Simulation summary

According to MACE-MPA-0 (machine-learned potential), TaTiAl10 (R-3, no. 148) ((11-20)-plane biaxial strain: -1%) has a strain energy of 2.329 meV/atom and an average in-plane normal stress (+ tensile, − compressive) of -2.423 GPa.

According to SCAN, RuAuP (F-43m, no. 216) (remark: doubtful: it includes the strain energy of another functional's geometry) has a formation energy from the elements of 0.00 eV atom⁻¹.

At the AM05 level, IrCu4Ag (P3m1, no. 156) (uniaxial [11-20] strain of +1%) (remark: doubtful: the average over energy may be far from the value at the Fermi level itself, and can even change the other way) shows a DOS near E_F (about ±0.2 eV) of 0.536 states/eV per atom.

According to DFT-LDA, Sr4Sn3Si (Pmm2) (-3% uniaxial strain along [001]) has a DOS near E_F (about ±0.2 eV) of 0.405 states/eV per atom, a strain energy of 6.027 meV/atom and a uniaxial stress (tension positive) of -2.213 GPa.

According to rMGGAC, ZrSeTe (I212121) (+1% uniaxial strain along [010]) has a strong optical absorption onset E_onset at 10 μm⁻¹ of 2.145 eV, a 589 nm reflectivity of 28.12 %, a refractive index at 589 nm of 3.201, an absorption index k at 589 nm of 0.407, a refractive index at 193 nm of 1.311 and an absorption index k at 193 nm of 0.999.

At the HSE06+D3 level, PTeF3 (Pmn21) (at 8 GPa) shows a computed minimum direct energy gap of 3.084 eV and a m_h* (harmonic average over directions) of 0.682 m_e.

According to r2SCAN meta-GGA, Mn3Cu3Se8 (R-3m, no. 166) (collinear up-up-down state) (remark: doubtful) has an energy relative to the ferromagnetically initialized state of 54.76 meV per Mn atom.

According to r²SCAN+SOC, Ga7Sb3As4 (R3m, no. 160) (remark: doubtful: it includes the strain energy of another functional's geometry) has a formation energy from the elements of -0.33 eV atom⁻¹.

At the rev-vdW-DF2 level, Na6Bi2SC4O16 (Fd-3) shows a computed bandgap energy of 0.00 eV.

According to HSE06 hybrid DFT, KAuS2O8 (P-1, no. 2) has a strong optical absorption onset E_onset at 10 μm⁻¹ of 3.960 eV, a 589 nm reflectivity of 10.16 %, a refractive index at 589 nm of 1.936, an absorption index k at 589 nm of 0.000, a refractive index at 193 nm of 1.436 and an absorption index k at 193 nm of 0.223.

According to PET-OMat-S+D3(BJ) (machine-learned potential), Al4C2SSe (I-4, no. 82) has a bulk elastic modulus of 112 GPa.

According to r²SCANh, NaLi2YP2 (P-3m1, no. 164) has a computed bandgap energy of 1.20 eV.